At the r2SCAN meta-GGA level, orthorhombic NbCu<sub>3</sub>Te<sub>2</sub>S<sub>2</sub> (space group Cmm2) (remark: signs depend on the cell's orientation) shows a piezoelectric coefficient e15 of 0.10 C/m2, a piezoelectric coefficient e24 of -0.16 C/m2, a piezoelectric coefficient e31 of -0.03 C/m2, a piezoelectric coefficient e32 of -0.17 C/m2 and a piezoelectric coefficient e33 of -0.02 C/m2.
According to r2SCAN meta-GGA, CsLiSO3·2H2O (space group Cm) (remark: signs depend on the cell's orientation) has a piezoelectric coefficient e31 of 0.31 C/m2, a piezoelectric coefficient e32 of -0.10 C/m2, a piezoelectric coefficient e33 of -0.20 C/m2 and a piezoelectric coefficient e35 of -0.04 C/m2.
According to r²SCAN+rVV10 and r²SCAN, hexagonal LiMnO<sub>4</sub>·3H<sub>2</sub>O (space group P6<sub>3</sub>mc) (remark: signs depend on the cell's orientation) has a piezoelectric coefficient e15 of -0.06 C/m2, a piezoelectric coefficient e31 of 0.03 C/m2 and a piezoelectric coefficient e33 of 0.04 C/m2.
According to r²SCAN+rVV10 and r²SCAN, cubic ordered Ga<sub>0.25</sub>Al<sub>0.75</sub>Sb (space group P-43m) (remark: signs depend on the cell's orientation) has a piezoelectric coefficient e14 of -0.12 C/m2.
According to r2SCAN meta-GGA, Cu2InAlSeS3 (space group P1) (remark: signs depend on the cell's orientation) has a piezoelectric coefficient e11 of -0.01 C/m2, a piezoelectric coefficient e12 of 0.00 C/m2, a piezoelectric coefficient e13 of -0.03 C/m2, a piezoelectric coefficient e14 of 0.17 C/m2, a piezoelectric coefficient e15 of -0.01 C/m2 and a piezoelectric coefficient e16 of -0.04 C/m2.
At the r2SCAN meta-GGA level, tetragonal silver magnesium vanadium oxide AgMgVO<sub>4</sub> (space group I-4) (remark: signs depend on the cell's orientation) shows a piezoelectric coefficient e14 of -0.15 C/m2, a piezoelectric coefficient e15 of 0.01 C/m2, a piezoelectric coefficient e31 of 0.13 C/m2 and a piezoelectric coefficient e36 of -0.30 C/m2.
According to r2SCAN meta-GGA, ZnAl2S4 (space group I-42m) (remark: signs depend on the cell's orientation) has a piezoelectric coefficient e14 of -0.13 C/m2 and a piezoelectric coefficient e36 of -0.18 C/m2.
According to r2SCAN meta-GGA, Zr2TiSnO8 (space group P2) (remark: signs depend on the cell's orientation) has a piezoelectric coefficient e34 of -0.21 C/m2 and a piezoelectric coefficient e36 of 0.52 C/m2.
At the r2SCAN meta-GGA level, monoclinic magnesium zinc oxide Mg<sub>2</sub>ZnO<sub>3</sub> (space group Cc) (remark: signs depend on the cell's orientation) shows a piezoelectric coefficient e11 of 0.64 C/m2, a piezoelectric coefficient e12 of -0.63 C/m2, a piezoelectric coefficient e13 of 0.00 C/m2, a piezoelectric coefficient e15 of 0.45 C/m2, a piezoelectric coefficient e24 of 0.46 C/m2 and a piezoelectric coefficient e26 of -0.63 C/m2.
At the r²SCAN+rVV10 and r²SCAN level, ZnIn2TeS3 (space group P1) (remark: signs depend on the cell's orientation) shows a piezoelectric coefficient e11 of -0.07 C/m2, a piezoelectric coefficient e12 of -0.05 C/m2, a piezoelectric coefficient e13 of -0.04 C/m2, a piezoelectric coefficient e14 of 0.17 C/m2, a piezoelectric coefficient e15 of -0.03 C/m2 and a piezoelectric coefficient e16 of -0.01 C/m2.
According to r2SCAN meta-GGA, tetragonal strontium lanthanum aluminum oxide SrLaAlO<sub>4</sub> (space group I4mm) (remark: signs depend on the cell's orientation) has a piezoelectric coefficient e15 of 0.35 C/m2, a piezoelectric coefficient e31 of 0.16 C/m2 and a piezoelectric coefficient e33 of -1.51 C/m2.
At the r2SCAN meta-GGA level, orthorhombic MgAu<sub>2</sub>S<sub>4</sub>O<sub>16</sub> (space group Fdd2) (remark: signs depend on the cell's orientation) shows a piezoelectric coefficient e15 of 0.06 C/m2, a piezoelectric coefficient e24 of -0.04 C/m2, a piezoelectric coefficient e31 of -0.07 C/m2, a piezoelectric coefficient e32 of -0.04 C/m2 and a piezoelectric coefficient e33 of 0.13 C/m2.
According to r²SCAN+rVV10 and r²SCAN, monoclinic Ag<sub>2</sub>BaGeSe<sub>2</sub>S<sub>2</sub> (space group C2) (remark: signs depend on the cell's orientation) has a piezoelectric coefficient e34 of -0.09 C/m2 and a piezoelectric coefficient e36 of -0.16 C/m2.
At the r2SCAN meta-GGA level, triclinic ordered Ge<sub>0.3125</sub>Si<sub>0.6875</sub> (space group P1) (remark: signs depend on the cell's orientation) shows a piezoelectric coefficient e31 of 0.00 C/m2, a piezoelectric coefficient e32 of 0.00 C/m2, a piezoelectric coefficient e33 of 0.00 C/m2, a piezoelectric coefficient e34 of 0.00 C/m2, a piezoelectric coefficient e35 of 0.00 C/m2 and a piezoelectric coefficient e36 of 0.00 C/m2.
At the r²SCAN+rVV10 and r²SCAN level, orthorhombic In<sub>2</sub>AgSbTe<sub>2</sub> (space group Cmc2<sub>1</sub>) (remark: signs depend on the cell's orientation) shows a piezoelectric coefficient e15 of -0.04 C/m2, a piezoelectric coefficient e24 of 0.09 C/m2, a piezoelectric coefficient e31 of -0.12 C/m2, a piezoelectric coefficient e32 of -0.11 C/m2 and a piezoelectric coefficient e33 of -0.18 C/m2.
According to r²SCAN and HSE06, chalcopyrite FeCuS<sub>2</sub> (remark: signs depend on the cell's orientation) has a piezoelectric coefficient e14 of -0.03 C/m2 and a piezoelectric coefficient e36 of 0.09 C/m2.
According to r2SCAN meta-GGA, monoclinic GaAl<sub>2</sub>P<sub>3</sub>O<sub>12</sub> (space group C2) (remark: signs depend on the cell's orientation) has a piezoelectric coefficient e34 of -0.01 C/m2 and a piezoelectric coefficient e36 of 0.00 C/m2.
At the r²SCAN+U and HSE06 level, La3Mo2O10 (space group P1) (remark: signs depend on the cell's orientation) shows a piezoelectric coefficient e11 of 0.01 C/m2, a piezoelectric coefficient e12 of 0.01 C/m2, a piezoelectric coefficient e13 of 0.13 C/m2, a piezoelectric coefficient e14 of 0.16 C/m2, a piezoelectric coefficient e15 of -0.24 C/m2 and a piezoelectric coefficient e16 of 0.39 C/m2.
According to r2SCAN meta-GGA, orthorhombic IrAsS (space group Pca2<sub>1</sub>) (remark: signs depend on the cell's orientation) has a piezoelectric coefficient e15 of -0.08 C/m2, a piezoelectric coefficient e24 of 0.04 C/m2, a piezoelectric coefficient e31 of -0.01 C/m2, a piezoelectric coefficient e32 of 0.17 C/m2 and a piezoelectric coefficient e33 of 0.11 C/m2.
According to r²SCAN+U and PBEsol+U, Bi3FeO7 (space group P21) (remark: signs depend on the cell's orientation) has a piezoelectric coefficient e14 of 0.01 C/m2, a piezoelectric coefficient e16 of -0.41 C/m2, a piezoelectric coefficient e21 of -0.38 C/m2, a piezoelectric coefficient e22 of -1.29 C/m2, a piezoelectric coefficient e23 of -0.59 C/m2 and a piezoelectric coefficient e25 of 0.06 C/m2.
According to r²SCAN+U and HSE06, orthorhombic nickel aluminum sulfide NiAlS<sub>2</sub> (space group I2<sub>1</sub>2<sub>1</sub>2<sub>1</sub>) (remark: signs depend on the cell's orientation) has a piezoelectric coefficient e14 of 0.11 C/m2, a piezoelectric coefficient e16 of -0.18 C/m2, a piezoelectric coefficient e21 of -0.07 C/m2, a piezoelectric coefficient e22 of -0.15 C/m2, a piezoelectric coefficient e23 of 0.02 C/m2 and a piezoelectric coefficient e25 of 0.04 C/m2.
At the r2SCAN meta-GGA level, AgPd(BF4)F2 (space group P1) (remark: signs depend on the cell's orientation) shows a piezoelectric coefficient e31 of 0.19 C/m2, a piezoelectric coefficient e32 of 0.14 C/m2, a piezoelectric coefficient e33 of 0.03 C/m2, a piezoelectric coefficient e34 of -0.17 C/m2, a piezoelectric coefficient e35 of 0.04 C/m2 and a piezoelectric coefficient e36 of 0.00 C/m2.
At the r2SCAN meta-GGA level, hexagonal La<sub>3</sub>WO<sub>9</sub>B (space group P6<sub>3</sub>) (remark: signs depend on the cell's orientation) shows a piezoelectric coefficient e14 of -0.14 C/m2, a piezoelectric coefficient e15 of 0.46 C/m2, a piezoelectric coefficient e31 of 1.80 C/m2 and a piezoelectric coefficient e33 of 2.93 C/m2.
At the r²SCAN+rVV10 and r²SCAN level, cubic thallium tantalum selenide Tl<sub>3</sub>TaSe<sub>4</sub> (space group I-43m) (remark: signs depend on the cell's orientation) shows a piezoelectric coefficient e14 of -0.46 C/m2.